| Compound | System | Functional | Remark | Result |
|---|---|---|---|---|
| fcc Cu(111)/hcp Ru(0001) (2 atomic layers)/fcc Cu(111) stack | listed from the bottom up, coherent, strained by up to 6.5%, close-packed rows parallel, the two leads aligned | r2SCAN meta-GGA | an idealized interface; a layer is distorted or partly rebuilt | electrons lost per unit area by the lower Cu (Bader analysis, negative if gained) 0.4 e/nm²; Q_Bader/A of the Ru -0.7 e/nm²; Bader charge per area on the upper Cu (positive = electron loss) 0.4 e/nm² |
| fcc Cu(111) / Si-terminated fluorite CoSi2(111) junction | stack given from the bottom upwards, 7:3 matched surface cells, coherency strain up to 1.4%, azimuthal misorientation 11° between successive crystals' close-packed rows | r2SCAN meta-GGA | an idealized interface | electrons lost per unit area by the lower Cu (Bader analysis, negative if gained) -0.5 e/nm²; net charge per unit area of the upper CoSi2 from Bader analysis 0.5 e/nm² |
| the fcc Cu(001) / bcc Mo(001) junction | listed from the bottom up, matched at 8:5 surface cells, strained by up to 0.8%, each crystal's close-packed rows turned from the last one's by 18° | r2SCAN meta-GGA | an idealized interface | electrons lost per unit area by the lower Cu (Bader analysis, negative if gained) -3.4 e/nm²; Bader charge per area on the upper Mo (positive = electron loss) 3.4 e/nm² |
| fcc Cu(111) / 4 atomic planes of CsCl-type RuAl(110) / fcc Cu(111) junction | stack order bottom-up, domain matching of 18:8:18 surface cells, strains within 1.6%, close-packed directions coincident, electrodes aligned | r2SCAN meta-GGA | an idealized interface | electrons lost per unit area by the lower Cu (Bader analysis, negative if gained) -1.6 e/nm²; areal Bader charge density of the RuAl 3.3 e/nm²; Bader charge per area on the upper Cu (positive = electron loss) -1.6 e/nm² |
| the fcc Cu(111) / about 15 Å of melt-quenched TiN / fcc Cu(111) junction | the lowest in energy of 3 small samples, listed from the bottom up, close-packed rows parallel, the two leads twinned | r2SCAN meta-GGA | a learned potential made the glass; the film is partly ordered | electrons lost per unit area by the lower Cu (Bader analysis, negative if gained) -1.8 e/nm²; areal Bader charge density of the TiN 4.0 e/nm²; Bader charge per area on the upper Cu (positive = electron loss) -2.2 e/nm² |
| fcc Cu(111) / one sheet of h-BN / fcc Cu(111) junction | listed from the bottom up, strained by up to 0.3%, close-packed rows parallel, the two leads twinned, taking the sheet's zigzag rows | r²SCAN+rVV10 | an idealized interface | electrons lost per unit area by the lower Cu (Bader analysis, negative if gained) 0.1 e/nm²; net Bader charge per area of the h-BN -0.2 e/nm²; Bader charge per area on the upper Cu (positive = electron loss) 0.1 e/nm² |
| the fcc Cu(111) / D513 Ni2Al3(11-20) junction | listed from the bottom up, matched at 12:2 surface cells, strained by up to 2.8%, close-packed rows parallel | r2SCAN meta-GGA | an idealized interface | electrons lost per unit area by the lower Cu (Bader analysis, negative if gained) -3.8 e/nm²; net charge per unit area of the upper Ni2Al3 from Bader analysis 3.8 e/nm² |